Calculated properties

With HSE, we obtain for TaAgCs2Te4 [Fddd, No. 70] a calculated band gap of 2.21 eV.

With HSE, we obtain for GaMg2SbN4 [I-42m, No. 121] a calculated band gap of 2.45 eV.

Calculations on In2Al2Bi3As [Cmm2] with r²SCAN yield a calculated band gap of 0.00 eV.

Calculations on Sr3Mg4Zn2N6 [C2/m] with HSE yield a calculated band gap of 2.48 eV.

Calculations on chalcopyrite CaGeN2 with HSE yield a calculated band gap of 4.03 eV.

Calculations on Ho2HfO2N2 [Pbam] with HSE (remark: 4f levels left out) yield a calculated band gap of 1.94 eV.

With HSE, we obtain for Nb2SrSe4 [Pbcm, No. 57] a calculated band gap of 1.07 eV.

With evGW0, we obtain for VBe2N3 [Cmc21, No. 36] a calculated band gap of 3.27 eV.